Computed values

HSE gives Ca3SnGe2Te6 in P1 (remark: doubtful: it includes the strain energy of another functional's geometry) a mixing energy relative to CaGeTe2 and CaSnTe2 in the Pm structure of 2.312 meV per atom.